Calculated properties

With r²SCAN, we obtain for Au1 Ge3 Sr2 in Fmmm a density of 6.52 g/cm^3, an energy above the lowest-energy combination of other phases of -34 meV atom⁻¹, an atomization energy per atom of 3.83 eV per atom and a D(E_F) of 0.13 per eV per atom. Calculations on B1 Se1 Ta1 in Cmcm with r²SCAN yield a density of 9.79 g/cm^3, an energy above the lowest-energy combination of other phases of 338 meV atom⁻¹, an atomization energy per atom of 6.09 eV per atom and a D(E_F) of 0.33 per eV per atom. As measured, PbS (Fm-3m) has a cohesive energy of 570 kJ/mol (heats of formation). As measured, PbS (cubic, Fm-3m) has a density of 7.61 g/cm³. Calculations on lead sulfide in Pnma with r²SCAN+rVV10 yield a density of 7.58 g/cm^3, an energy above the lowest-energy combination of other phases of 14 meV atom⁻¹ and an atomization energy per atom of 3.75 eV per atom. Calculations on HfGeTe3 in Pnma with r²SCAN+rVV10 yield a density of 6.65 g/cm^3 and an atomization energy per atom of 4.23 eV per atom. Calculations on Ag6 F12 Tl1 in R-3 with r²SCAN yield a density of 6.24 g/cm^3, an energy above the lowest-energy combination of other phases of 18 meV atom⁻¹ and an atomization energy per atom of 2.99 eV per atom. Calculations on gadolinium oxyselenide in P-3m1 with r²SCAN yield a density of 7.83 g/cm^3, an energy above the lowest-energy combination of other phases of -105 meV atom⁻¹ and an atomization energy per atom of 6.59 eV per atom. With r²SCAN, we obtain for Tb3Tm in I4/mmm a density of 8.50 g/cm^3, an energy above the lowest-energy combination of other phases of 56 meV atom⁻¹ and a D(E_F) of 1.34 per eV per atom. Calculations on CeNiIn in P-62m with GGA-PBEsol yield a density of 8.68 g/cm^3 and a D(E_F) of 0.76 per eV per atom. With r²SCAN, we obtain for Ba3Hg4Pb7 in C2/m a density of 9.76 g/cm^3, an energy above the lowest-energy combination of other phases of 13 meV atom⁻¹, an atomization energy per atom of 2.42 eV per atom and a D(E_F) of 0.38 per eV per atom. Calculations on Te2 Ti3 in I4/mmm with r²SCAN+rVV10 yield a density of 6.01 g/cm^3, an energy above the lowest-energy combination of other phases of 76 meV atom⁻¹, an atomization energy per atom of 4.59 eV per atom and a D(E_F) of 0.68 per eV per atom. With r²SCAN, we obtain for La2 Pb1 S4 in I-42d a density of 5.95 g/cm^3, an energy above the lowest-energy combination of other phases of 14 meV atom⁻¹ and an atomization energy per atom of 5.19 eV per atom. With r²SCAN+rVV10, we obtain for Bi1 Se1 Te1 in C2/m a density of 7.41 g/cm^3, an energy above the lowest-energy combination of other phases of 43 meV atom⁻¹ and an atomization energy per atom of 2.87 eV per atom. Calculations on Al1 Re1 Si1 in I4mm with r²SCAN yield a density of 9.92 g/cm^3 and an atomization energy per atom of 5.78 eV per atom. Calculations on Ag2 Se1 Sn1 Te2 in Cmc2_1 with r²SCAN+rVV10 yield a density of 5.97 g/cm^3, an energy above the lowest-energy combination of other phases of 58 meV atom⁻¹ and an atomization energy per atom of 3.07 eV per atom. Calculations on Cs2 Li1 Ta1 Te4 in Fddd with r²SCAN+rVV10 yield a density of 4.92 g/cm^3, an energy above the lowest-energy combination of other phases of -2 meV atom⁻¹ and an atomization energy per atom of 3.67 eV per atom. With r²SCAN, we obtain for Mg1 Pd3 Y2 in P4/mmm a density of 7.35 g/cm^3, an energy above the lowest-energy combination of other phases of 40 meV atom⁻¹, an atomization energy per atom of 4.53 eV per atom and a D(E_F) of 0.43 per eV per atom.